Computed values

We ran HISS on Zr3SiSe (Cmcm) (biaxial ε_∥ = +0.8%, (001) plane) and found that its near-Fermi-level density of states (DOS, window half-width ≈ 0.2 eV) is 0.259 states/eV per atom, its strain energy is 1.601 meV atom⁻¹ and its avg. in-plane stress (+ = tension) is 1.465 GPa.
When B19 WIr (Pmma) (-1.5% biaxial strain in the (100) plane) is calculated with MS1, the near-Fermi-level density of states (DOS, window half-width ≈ 0.2 eV) is 0.562 states/eV per atom, the mean Fermi velocity ⟨v_F⟩ is 6.222 10⁵ m/s, the strain energy is 16.45 meV atom⁻¹ and the avg. in-plane stress (+ = tension) is -12.49 GPa.
When CdGa2S4 (P-42m) is calculated with HSE03, the lowest optical phonon frequency at Γ (imaginary shown as negative) is 73.42 1/cm.
We ran PET-OMat-S (machine-learned potential) on NiAuBi2 (P-3m1) (on the lattice of NiAuSn2) (remark: without LO-TO splitting) and found that its maximum zone-center phonon frequency (no LO-TO splitting) is 235 1/cm.
When AuInSn (Ima2) is calculated with PBEsol, the enthalpy of formation is -0.14 eV per atom.
When Sb2S2Se (R-3m) (biaxial ε_∥ = -2.25%, (0001) plane) is calculated with LDA (remark: doubtful: it relaxed to a cell whose proportions differ from the given one's by over 8%), the volume is 23.4 Å³ per atom.
When Ta3Zr2CN4 (P3m1) is calculated with PBEsol, the volume is 11.3 Å³ per atom.
When Zn3S2Te (P63mc) is calculated with PET-OMAD-S (machine-learned potential), the volume is 22.0 Å³ per atom.
We ran LDA on LaGa2Ge2 (P-3m1) and found that its enthalpy of formation is -0.44 eV per atom.
We ran SevenNet-l3i5+D3(BJ) (machine-learned potential) on LiSr2O6I (R-3) (remark: without LO-TO splitting) and found that its maximum zone-center phonon frequency (no LO-TO splitting) is 697 1/cm.
When Mg5S3SeTe (Imm2) (sheared by +4.5% between the [100] and [010] axes) is calculated with HSE06, the calculated minimum direct band gap is 2.803 eV, the strain energy is 1.946 meV atom⁻¹ and the shear component of the stress tensor is 0.548 GPa.
We ran HSE06 on AgAuSn4 (P4/mmm) (remark: without LO-TO splitting) and found that its maximum zone-center phonon frequency (no LO-TO splitting) is 134 1/cm.
When Hf2TaRu (P4/mmm) is calculated with OFR2, the near-Fermi-level density of states (DOS, window half-width ≈ 0.2 eV) is 0.874 states/eV per atom and the mean Fermi velocity ⟨v_F⟩ is 4.381 10⁵ m/s.
We ran r2SCAN on Sr2N2F (C2/c) and found that its lowest optical phonon frequency at Γ (imaginary shown as negative) is 101.2 1/cm.
We ran PBEsol on Lu2TaBiO8 (C2) and found that its v_t (polycrystal) is 2.312 km s⁻¹ and its Debye temperature from elastic wave velocities is 336.3 K.
We ran PBEsol on YBC (P-6m2) (remark: doubtful: the cell and its end members may not have kept one structure) and found that its ΔH_mix relative to YB2 (P6/mmm) and YC2 (P6/mmm) is -135.0 meV atom⁻¹.
We ran PBEsol on AlGaF6 (R-3) and found that its volume is 11.4 Å³ per atom.
We ran SevenNet-0+D3(BJ) (machine-learned potential) on InAl3N3P (Pm) and found that its volume is 13.8 Å³ per atom.
When Cu2ZnBr4 (P-42m) (pressure: 4.5 GPa) is calculated with HSE06, the relative change in volume ΔV/V_0 is -12.71 %.
When HgAs2 (Fmmm) is calculated with rev-vdW-DF2 (remark: without LO-TO splitting), the maximum zone-center phonon frequency (no LO-TO splitting) is 244 1/cm.
When HfTi2Cu2NiAl3 (Amm2) is calculated with r2SCAN, the electron-phonon resistivity at 300 K is 46.8 μΩ-cm.
We ran HSE06 on ScRh2Ag (P4/mmm) (remark: without LO-TO splitting) and found that its maximum zone-center phonon frequency (no LO-TO splitting) is 223 1/cm.
We ran HSE06+D3(BJ) on WHfMo2S8 (P-6m2) and found that its near-Fermi-level density of states (DOS, window half-width ≈ 0.4 eV) is 0.080 states/eV per atom.
We ran PBEsol on Ga3Al2N4P (R3m) (biaxial ε_∥ = -0.5%, (10-10) plane) and found that its near-Fermi-level density of states (DOS, window half-width ≈ 0.2 eV) is 0.066 states/eV per atom, its strain energy is 0.645 meV atom⁻¹ and its avg. in-plane stress (+ = tension) is -1.659 GPa.